DFT results

LDA predicts that CuSiP2 (space group P-4m2, #115) has a formation energy of -0.18 eV per atom. r2SCAN+rVV10 predicts that ZrBa2GeO6 (space group Fm-3m, #225) has a formation energy of -3.11 eV per atom. HSE06 gives Cu2Ir (space group Immm, #71) a formation energy of 0.19 eV per atom. r²SCAN predicts that GaZr2S4 (space group P2/m, #10) has a formation energy of -1.48 eV per atom. HSE06 predicts that TiCu2Te3 (space group Imm2, #44) has a formation energy of -0.38 eV per atom. PBEsol predicts that YBS3 (space group C2/m, #12) has a formation energy of -1.22 eV per atom. PBEsol gives Ga3InP2Sb2 (space group Pm, #6) a formation energy of -0.14 eV per atom. LDA gives Rh3Cu (space group I4/mmm, #139) a formation energy of 0.05 eV per atom. r2SCAN+D3(BJ)-ATM predicts that CaSr3Cl8 (space group I4/mmm, #139) has a formation energy of -2.88 eV per atom. PET-OMAD-S (machine-learned potential) predicts that W2InScN6 (space group Pm, #6) has a formation energy of -0.57 eV per atom. r²SCAN gives SnHfO4 (space group Cmmm, #65) a formation energy of -2.89 eV per atom. PBEsol gives Ni4SrBa (space group Immm, #71) a formation energy of 0.09 eV per atom. MACE-MPA-0 (machine-learned potential) gives TiAlMoNi (space group Cmm2) a formation energy of -0.33 eV per atom. HSE06 predicts that Ca2TeH2 (space group I4/mmm, #139) (remark: doubtful: it includes the strain energy of another functional's geometry) has a formation energy of -1.09 eV per atom. TPSS predicts that Cs2SeF4Cl2 (space group I4/m, #87) (remark: doubtful: it includes the strain energy of another functional's geometry) has a formation energy of -1.91 eV per atom. PBEsol predicts that Ga3Y6Mg2Si (space group I4mm, #107) has a formation energy of -0.45 eV per atom.